Computed values

| Compound | Symmetry | Case | Functional | Remark | Result | expt. |
|---|---|---|---|---|---|---|
| ordered Mg0.5Cd0.5GeAs2 | C2, no. 5 | C2 order | DFT-HSE06 | - | density 4.828 g/cm³; mean distance to the nearest neighbour 2.489 Å; lattice constant a 8.454 Å; lattice constant b 11.21 Å; lattice constant c 13.36 Å; β of the conventional cell 108.4 ° | - |
| manganese monotelluride | F-43m, no. 216 | - | DFT-PBEsol | not the ground state | density 5.009 g/cm³; mean distance to the nearest neighbour 2.699 Å; lattice constant a 6.232 Å; mean distance from the Mn site to its 4 nearest neighbours 2.699 Å | a = 6.338 Å (α, zinc blende, 298 K); MnTe (hexagonal, P63/mmc): density = 6 g/cm³ (298 K) |
| ordered Ti0.5Zr0.5N | P-6m2, no. 187 | - | DFT-r2SCAN | - | density 6.432 g/cm³; mean distance to the nearest neighbour 2.192 Å; lattice constant a 3.066 Å; lattice constant c 5.300 Å; mean distance from the Ti site to its 6 nearest neighbours 2.172 Å | - |
| BeHgSi2As4 | I-4, no. 82 | - | DFT-r2SCAN | - | density 5.483 g/cm³; mean distance to the nearest neighbour 2.357 Å; lattice constant a 5.593 Å; lattice constant c 10.95 Å; mean distance from the Hg site to its 4 nearest neighbours 2.590 Å | - |
| CoGeF4 | Pmn21 | - | DFT-PBEsol | - | density 4.160 g/cm³; mean distance to the nearest neighbour 1.956 Å; lattice constant a 5.647 Å; lattice constant b 5.621 Å; lattice constant c 5.220 Å; mean distance from the Co site to its 6 nearest neighbours 2.061 Å | - |
| rhombohedral lanthanum iron oxide | - | +1% uniaxial strain along [11-20] | DFT-r2SCAN | - | density 6.568 g/cm³; mean distance to the nearest neighbour 2.090 Å; mean transverse strain -0.248 % | unstrained LaFeO3 (orthorhombic perovskite, Pbnm setting, Pnma): density = 6.656 g/cm³ (X-ray density) |
| ordered Mo0.75W0.25Se2 | Cm, no. 8 | - | HSE06+D3 | - | density 7.564 g/cm³; mean distance to the nearest neighbour 2.507 Å | - |
| ordered GaInTe2.5Se0.5 | P1, no. 1 | - | DFT-HSE06 | - | density 5.410 g/cm³; mean distance to the nearest neighbour 2.596 Å; lattice constant a 7.401 Å; lattice constant b 7.396 Å; lattice constant c 7.462 Å; mean distance from the In site to its 4 nearest neighbours 2.768 Å | - |
| RuPtP | F-43m, no. 216 | -1% biaxial strain in the (110) plane | DFT-r2SCAN | - | density 12.67 g/cm³; mean distance to the nearest neighbour 2.390 Å; shortest distance from Pt to its first shell of neighbours 2.394 Å; longest distance from Pt to its first shell of neighbours 2.417 Å; strain normal to the (110) plane 1.048 % | - |
| Ni9In2GaN3 | P-3m1, no. 164 | - | DFT-r2SCAN | - | density 8.700 g/cm³; mean distance to the nearest neighbour 2.059 Å; lattice constant a 5.399 Å; lattice constant c 6.575 Å; mean distance from the Ni site to its 2 nearest neighbours 1.906 Å | - |
| LiAgPbSe2 | P2/c | - | DFT-r2SCAN | - | density 6.426 g/cm³; mean distance to the nearest neighbour 2.616 Å; lattice constant a 7.171 Å; lattice constant b 4.773 Å; lattice constant c 7.395 Å; β of the conventional cell 101.5 ° | - |
| InAu2Sb | P2_1/m, no. 11 | P21/m order with 40% unlike pairs | DFT-r2SCAN | - | density 11.88 g/cm³; mean distance to the nearest neighbour 2.777 Å | - |
| V5C4N | R-3m, no. 166 | - | DFT-r2SCAN | - | density 5.944 g/cm³; mean distance to the nearest neighbour 2.059 Å; lattice constant a 2.925 Å; lattice constant c 35.83 Å; mean distance from the V site to its 6 nearest neighbours 2.068 Å | - |
| Ga2AlAsN2 | C222_1, no. 20 | - | DFT-r2SCAN | - | density 5.221 g/cm³; mean distance to the nearest neighbour 2.034 Å; lattice constant a 4.885 Å; lattice constant b 14.29 Å; lattice constant c 4.907 Å; mean distance from the N site to its 4 nearest neighbours 1.999 Å | - |
| Pt2NiCuAl6 | Amm2, no. 38 | - | DFT-r2SCAN | - | density 8.058 g/cm³; mean distance to the nearest neighbour 2.559 Å; lattice constant a 4.486 Å; lattice constant b 4.496 Å; lattice constant c 13.78 Å; mean distance from the Pt site to its 14 nearest neighbours 2.813 Å | - |
| CuAgAl2S3Te | Pm, no. 6 | - | DFT-HSE06 | - | density 4.123 g/cm³; mean distance to the nearest neighbour 2.325 Å; lattice constant a 6.756 Å; lattice constant b 7.852 Å; lattice constant c 7.183 Å; β of the conventional cell 108.3 ° | - |
| AgCuAl2Se4 | Pmm2 | - | DFT-HSE06 | - | density 4.829 g/cm³; mean distance to the nearest neighbour 2.440 Å | - |
| IrCo3Ni4Ge4 | P3m1 | - | DFT-r2SCAN | - | density 10.27 g/cm³; mean distance to the nearest neighbour 2.405 Å; lattice constant a 4.044 Å; lattice constant c 10.21 Å; mean distance from the Ir site to its 11 nearest neighbours 2.608 Å | - |
| MgTaCo4Ga2 | P4/mmm, no. 123 | - | DFT-r2SCAN | - | density 9.628 g/cm³; mean distance to the nearest neighbour 2.527 Å; lattice constant a 4.163 Å; lattice constant c 5.776 Å; mean distance from the Ta site to its 8 nearest neighbours 2.522 Å | - |
| Fe8MnNi | P3m1, no. 156 | - | DFT-r2SCAN | - | density 7.585 g/cm³; mean distance to the nearest neighbour 2.550 Å; lattice constant a 2.563 Å; lattice constant c 21.57 Å; mean distance from the Mn site to its 12 nearest neighbours 2.580 Å | - |
| Pb5C3Ge2 | P3m1, no. 156 | - | DFT-r2SCAN | - | density 8.533 g/cm³; mean distance to the nearest neighbour 2.393 Å; lattice constant a 4.000 Å; lattice constant c 17.09 Å | - |
| ordered SnS1.5Se0.25Te0.25 | P3m1, no. 156 | - | r2SCAN+rVV10 | - | density 4.925 g/cm³; mean distance to the nearest neighbour 2.626 Å; lattice constant a 3.731 Å; mean distance from the Sn site to its first shell of neighbours 2.607 Å | - |
| Sr2MgGa3 | Cm, no. 8 | - | DFT-r2SCAN | - | density 4.481 g/cm³; mean distance to the nearest neighbour 2.901 Å; lattice constant a 11.24 Å; lattice constant b 4.711 Å; lattice constant c 7.866 Å; β of the conventional cell 133.3 ° | - |
| YCoZn4 | F-43m, no. 216 | - | DFT-r2SCAN | - | density 7.452 g/cm³; mean distance to the nearest neighbour 2.653 Å; lattice constant a 7.146 Å; mean distance from the Co site to its 16 nearest neighbours 2.993 Å | - |